DFT results

According to rev-vdW-DF2, the band of the symmetric C-H stretch of CH3 bonded to Si (3 modes per cell) at the reacting site after the step O-H* + SiMe3Cl → O-SiMe3* + HCl on OH-terminated α-Al₂O₃(0001) with 15.3 bridging OH nm⁻² (simulation cell of 1.4 nm²) (remark: not checked against measurements; the product may have lower forms) has an IR intensity per cell with the field normal to the surface of 8.7 km/mol.

At the r2SCAN+rVV10 level, a pseudomorphic Cu overlayer on clean MgO(100) shows a biaxial misfit strain relative to the film's own fcc (100) plane (tensile positive) of 17.8 % and a biaxial strain ε vs. bcc (100) at equal volume per atom (tensile > 0) of 5.0 %.

According to RPBE-D3//r2SCAN+rVV10, AlMe3 adsorbed on β-Si3N4(0001) with 6.0 F and 6.0 NH per nm² (coverage 0.67 per nm², reacted: split into AlC2H6F (with F from the surface, unbound) and CH3 (on Si), 1 Al-C bond opened) (remark: not checked against measurements; counts from the monomer, though the vapour can be largely dimers; other products may be lower) has an E_ads for reactive adsorption from the gas phase (negative if exothermic) of -0.91 eV.

According to DFT-LDA, Ga,Nb co-doped antipolar orthorhombic Pbca Hf₀.₅Zr₀.₅O₂ with 12.5% Ga and 12.5% Nb on the cation sites (zero external stress, random alloy modelled by one Hf₁₂Zr₁₂Ga₄Nb₄O₆₄ SQS) (remark: not checked against measurements) has an energy difference from the polar Pca2_1 phase, E − E(Pca2_1) of 8.0 meV per formula unit.

According to ωB97M-V//r2SCAN+rVV10, CF₂ on (2×1) Si₀.₅Ge₀.₅(100) with the dimer dangling bonds saturated by hydrogen, one H per dimer atom (coverage 0.82 per nm², reacted: its C on 1 Ge and 1 Si, inserted into a surface bond, and in the surface 1 Ge-Si bond opened) (remark: not checked against measurements; one random arrangement of the alloy; other products may be lower) has an E_ads for reactive adsorption from the gas phase (negative if exothermic) of -2.19 eV.

At the harmonic transition-state theory on RPBE//rev-vdW-DF2 level, CHC(CH)OH* → CHCOH* + CH* on Ni(111) (remark: the barrier may be too low, as DFT didn't follow the whole path) shows a base-10 logarithm of the forward reaction rate constant in s⁻¹ at 200 °C of 4.0, a base-10 logarithm of the forward reaction rate constant in s⁻¹ at 300 °C of 5.6, a base-10 logarithm of the forward reaction rate constant in s⁻¹ at 400 °C of 6.6 and a base-10 logarithm of the per-site reverse rate constant in s⁻¹ at 300 °C and unit coverages of 4.1.

At the HSE06-D3(BJ)//r2SCAN+rVV10 level, the reaction O-H* + MoO2Cl2 → O-MoO2Cl* + HCl at a full inhibitor layer of bis(dimethylamino)dimethylsilane (bound by SiMe2(NMe2)2 + H* → SiC4H12N* + C2H7N; 3.1 per nm²) on a-Ta₂O₅ with an OH site density of 4.7 sites/nm² (supercell area of 1.27 nm²) (remark: not checked against measurements; an unconfirmed saddle; one patch of a glass that a learned potential made; the slab has a lower form) shows an apparent barrier (transition state vs. separated reactants) of 0.43 eV, a transition-state energy relative to the adsorbed state of 1.35 eV and an inhibitor-induced shift in transition-state energy (inhibited minus uninhibited surface, each at its best site) of 1.81 eV.

At the HSE06 hybrid DFT level, β-LiSn (DFT-r2SCAN optimised crystal structure) shows a ballistic-limit conductance per cross-sectional area, current crossing the (001) plane of 0.365 ×10¹⁵ S/m², a ballistic-limit conductance per cross-sectional area, current crossing the (100) plane of 0.367 ×10¹⁵ S/m², a ballistic-limit conductance per cross-sectional area, current crossing the (110) plane of 0.386 ×10¹⁵ S/m², a ballistic-limit conductance per cross-sectional area, current crossing the (101) plane of 0.368 ×10¹⁵ S/m² and a ballistic-limit conductance per cross-sectional area, current crossing the (111) plane of 0.386 ×10¹⁵ S/m².

According to r2SCAN+rVV10, O₃ on the GaN(0001) surface with 3/4 ML NH₂ and 1/4 ML NH₃ on the top Ga atoms (coverage 0.95 per nm², reacted: split into O (on N) and O2 (unbound), 1 O-O bond opened) (remark: not checked against measurements; the slab has an unscreened polarization field; other products may be lower) has an E_ads for reactive adsorption from the gas phase (negative if exothermic) of -1.99 eV.

At the r2SCAN+rVV10 level, the reaction Ru(tmm)(CO)3 → C7H5O3Ru* + H* (by C-H scission; Ru(tmm)(CO)3 = tricarbonyl(trimethylenemethane)ruthenium) at a full inhibitor layer of (dimethylamino)trimethylsilane (bound by SiMe3(NMe2) → SiC5H14N* + ½ H2; 2.0 per nm²) on clean (110) facet of Mo (supercell area of 1.54 nm²) (remark: not checked against measurements; the top may be a constrained point on the way into the layer) shows an apparent barrier (transition state vs. separated reactants) of 0.12 eV and an inhibitor-induced shift in transition-state energy (inhibited minus uninhibited surface, each at its best site) of 5.30 eV.

According to r2SCAN+rVV10, a wurtzite Al₀.₆₇Sc₀.₃₃N(0001) film sandwiched between two Al(111) electrodes under short-circuit boundary conditions (8 cation planes thick, ordered alloy with zigzag chains of the rarer cation, fcc Al strained to fit the film, abrupt single-domain model, with 1/3 N removed for each outermost cation at its top interface, polarized toward the top interface, planes counted from the interface that the polarization points away from) (remark: not checked against measurements; an electrode reconstructed) has an out-of-plane polar shift between the cation and anion sublattices at cation layer 1 of 0.47 Å, an out-of-plane polar shift between the cation and anion sublattices at cation layer 2 of 0.49 Å, an out-of-plane polar shift between the cation and anion sublattices at cation layer 3 of 0.50 Å, an out-of-plane polar shift between the cation and anion sublattices at cation layer 4 of 0.49 Å, an out-of-plane polar shift between the cation and anion sublattices at cation layer 5 of 0.49 Å and an out-of-plane polar shift between the cation and anion sublattices at cation layer 6 of 0.49 Å.

According to DD-PBE0 on HSE06 geometries, O on N's site next to interstitial H in wurtzite AlN (P63mc) (charge +1, spin 1/2, about Cs symmetry, nucleus: Al with 3 N at 1.87 to 1.89 Å, 1 H at 1.96 Å and 1 O at 1.98 Å, 1.96 Å from the atom with the most spin, mean of 2 alike) (remark: this charge is never the stable one) has a ²⁷Al C_Q of 13.7 MHz and a local spin population from Voronoi analysis of 0.005 electrons.

At the transition-state theory with Eckart tunneling on ωB97M-V//ωB97X-D3(BJ) level, the gas-phase silylation IrH(CO)4 + SiH4 → Ir(SiH3)(CO)4 + H2 (remark: not checked against measurements) shows a log10 of the bimolecular rate constant in cm³/(molecule·s) at 100 °C (high-pressure limit) of -47.1, a log10 of the bimolecular rate constant in cm³/(molecule·s) at 200 °C (high-pressure limit) of -40.0, a log10 of the bimolecular rate constant in cm³/(molecule·s) at 300 °C (high-pressure limit) of -35.3 and a log10 of the bimolecular rate constant in cm³/(molecule·s) at 400 °C (high-pressure limit) of -31.9.

According to r2SCAN+rVV10, an O atom (bonded to Ru, and to Ru of the surface; one of 2 alike) of intact adsorbed RuO4 on H-covered Ru(0001) (θ = 1 ML, fcc sites) (surface coverage 0.99 nm⁻²) (remark: at best metastable, as a reacted form is lower) has an oxygen–ruthenium bond length of 1.78 Å, a length of the O-Ru bond to the substrate of 2.18 Å and a vertical distance above the highest heavy atom of the adsorbate-free surface of 2.3 Å.

According to rev-vdW-DF2, CH₃CCHCH on the silicon-terminated PtSi(011) surface, Miller index referred to axes b < a < c has a Bader net charge Q_ads of -1.34 e, an adsorption-induced work function change at a coverage of one adsorbate per 1.58 nm² of -0.35 eV and a wavenumber of the stiffest harmonic adsorbate mode of 3027 cm-1.

At the r2SCAN meta-GGA level, cleavage along the (210) plane of Si (silicon) (Fd3̄m, #227) (remark: this method missed its lab check; leaves out plastic flow and lattice trapping) shows a lowest mode-I Griffith critical stress intensity K_G among all crack-front directions of 0.74 MPa m^0.5 and a maximum Griffith mode-I fracture toughness over crack-front directions of 0.76 MPa m^0.5.

According to r2SCAN meta-GGA, Ge replacing Si next to interstitial O in α-quartz silica (charge 0, atom: O with 1 O at 1.48 Å and 1 Ge at 1.77 Å, bonded to the defect's own O) has a ground-state partial charge on oxygen from Bader analysis of -0.67 e and a shift in the QTAIM atomic charge of O from its value in the defect-free crystal of 0.96 e.

At the ωB97M-V/SMD//B3LYP-D4 level, the fifth transition state in the aqueous cleavage of the Si-O bond of SiF3-OSi(NH2)3 (a cluster model of silicon oxynitride) by water (helped by H3PO4) (3 further explicit waters, etchant at 1 mol/L, associative path; at this point: H transfer) shows a Si(central)–O(leaving) Wiberg index of 0.38, a partial charge on the central Si from IAO population analysis of 1.93 e and an IAO-derived partial atomic charge on the O being displaced of -0.90 e.

According to PBE0-D3(BJ)/SMD//B3LYP-D4 with no outer waters and a literature proton hydration energy, the dissociation of [V(OH)₂(H₂O)₄]⁺ into [V(OH)₃(H₂O)₃] and H⁺ in aqueous solution (remark: the same calculation in ωB97M-V/SMD missed its lab check; the method's mean absolute error on like measurements is 4.1 log units) has a pK_a at 25 °C of 9.4.

At the r2SCAN+rVV10 level, the reaction CH3* → CH3(g) (desorption of a radical) at a surface P atom on In₀.₅Ga₀.₅P(001)-(2×2):H, with the reaction site excluded from the H coverage (one H on each dimer, a neighbouring P bears H, 1.28 nm² cell) (remark: not checked against measurements; one random arrangement of the alloy) shows a ΔE_des of 3.00 eV.

According to r2SCAN-D4//ωB97X-D3(BJ), the CoO⁺ + I + 2e⁻ channel in electron ionization of gaseous CoOI (remark: not checked against measurements) has a 0 K thermochemical threshold energy of 11.68 eV.

At the r2SCAN+rVV10 level, one Cu atom on free-standing monolayer 1H-MoS2 with two neighbouring empty S columns (where it lands) shows a QTAIM charge of Cu of 0.13 e, a local magnetic moment on the Cu atom from Hirshfeld partitioning of 0.05 μB, a total spin magnetic moment of 1 μB and a shortest copper–molybdenum distance of 2.56 Å.

According to transition-state theory on rev-vdW-DF2//r2SCAN+rVV10, the reaction [C5H7O2]* + Ru(dmbd)(CO)3 → [C5H7O2]Ru(dmbd)(CO)2* + CO (Ru(dmbd)(CO)3 = tricarbonyl(2,3-dimethylbutadiene)ruthenium) at a full inhibitor layer of acetylacetone (enol) (bound by Hacac → C5H7O2* + ½ H2; 2.7 per nm²) on bare Cu(111) (1.48 nm² cell, gas at 10 Pa) (remark: not checked against measurements; with estimated vibrations) has an Arrhenius activation energy of the surface reaction starting from the adsorbed state at 250 °C of 2.03 eV, a log10 k_fwd (k_fwd in s⁻¹, adsorbed reactant) at 250 °C of -8.5, a common logarithm of the rate coefficient for the reverse process (per second) at 250 °C of 10.9 and a log10 of the fraction of impinging molecules that react at 250 °C of -23.7.

At the r2SCAN on r2SCAN+rVV10 geometries level, an F atom (bonded to Si; one of 2 alike) of intact adsorbed SiF4 on bare, unpassivated (110) NiAl (surface coverage 1.08 nm⁻²) (remark: partly dissociated, with a bond stretched by over 18%) shows a Bader effective charge of fluorine in the ground state of -0.84 e, a Q_Bader of F (final state, incl. core-hole charge) of -0.04 e and a number of electrons gained by the adsorbate on core-hole formation from Bader analysis, which overestimates the charge transfer of 0.57.